| compound | space group | system | method | remark | result |
|---|---|---|---|---|---|
| Cd<sub>2</sub>InO (cadmium indium oxide) | Cmcm, orthorhombic | - | DFT-PBE | - | density of states within about 0.2 eV of the Fermi energy 0.287 states/eV per atom |
| silicon carbide | Pm, monoclinic | - | WC | - | density of states within about 0.2 eV of the Fermi energy 0.207 states/eV per atom |
| ZrZn3 | C2/m | on the lattice of ZrAl3 | DFT-PBE | - | density of states within about 0.2 eV of the Fermi energy 0.740 states/eV per atom |
| copper indium oxide | P3m1, trigonal | - | AM05 | - | density of states within about 0.2 eV of the Fermi energy 0.426 states/eV per atom; average Fermi velocity 1.931 10⁵ m/s |
| Pt<sub>2</sub>CoGe<sub>2</sub> (platinum cobalt germanide) | Amm2, orthorhombic | at 2.5 GPa | optB86b-vdW | - | density of states within about 0.2 eV of the Fermi energy 0.542 states/eV per atom |
| Cu<sub>2</sub>OSe | P-4m2, tetragonal | -1.6% biaxial strain in the (001) plane | DFT-PBE | - | density of states within about 0.2 eV of the Fermi energy 0.437 states/eV per atom; average Fermi velocity 4.564 10⁵ m/s; E<sub>strain</sub> 2.733 meV atom⁻¹; mean in-plane stress σ<sub>∥</sub> (positive = tensile) -1.657 GPa |
| SnZnSe2 | P4/mmm | - | DFT (LDA) | - | density of states within about 0.2 eV of the Fermi energy 0.464 states/eV per atom; average Fermi velocity 6.082 10⁵ m/s |
| Hf2TiN3 | P-3m1 | -4.5% biaxial strain in the (0001) plane, other dimensions held | DFT-PBE | - | density of states within about 0.2 eV of the Fermi energy 0.298 states/eV per atom |
| NiAl<sub>5</sub> intermetallic | C2/m, monoclinic | +4.5% biaxial strain in the (001) plane | rSCAN | - | density of states within about 0.2 eV of the Fermi energy 0.403 states/eV per atom |
| AlBiFe2O6 | No. 12 | - | DFT-PBEsol | not the ground state | density of states within about 0.2 eV of the Fermi energy 0.353 states/eV per atom; spin polarization near E<sub>F</sub> 23.14 %; largest atomic spin magnetic moment 1.712 Bohr magnetons |
| rhenium hexachloride | R-3, rhombohedral | -3% uniaxial strain along [0001], other dimensions held | DFT (LDA) | - | density of states within about 0.2 eV of the Fermi energy 0.711 states/eV per atom; largest atomic spin magnetic moment 0.001 Bohr magnetons |
| ordered NbSSe<sub>0.5</sub>Te<sub>0.5</sub> | P3m1, trigonal | - | DFT (LDA) | - | density of states within about 0.2 eV of the Fermi energy 1.035 states/eV per atom |